Crystal, Space group, Case, Method, Result
TaW2, "Fmmm, no. 69", -, DFT (PBE), N(E) within ~0.2 eV of EF 0.444 states/eV per atom; avg. Fermi velocity vF 7.883 10⁵ m/s
LaRhGe3(100), "I4mm, no. 107", 8.8 Å slab, r2SCAN meta-GGA, N(E) within ~0.2 eV of EF 0.452 states/eV per atom
Fe2CoNi, "P4/mmm, no. 123", -, AM05, N(E) within ~0.2 eV of EF 1.230 states/eV per atom; near-EF spin polarization -73.59 %; max. atomic spin moment ms 2.732 μ_B
FeB-type TiSi, Pnma, "(001) surface, 10.0 Å film", WC, N(E) within ~0.2 eV of EF 0.866 states/eV per atom